[HSE06 ΔSCF] bilayer of a-HfO2 on top of a-InGaZn4O7, O atom (bonded to 2 Zn at 1.95 to 2.10 Å, 1 In at 2.12 Å and 1 Hf at 2.29 Å; 0.9 Å into the amorphous InGaZn4O7 from the interface) in a stack (remark: atoms' shifts narrowly missed their lab check; one small model of the interface): O 1s core-electron binding energy shift (ΔCEBE), with the a-InGaZn4O7 interior average set to zero = 0.09 eV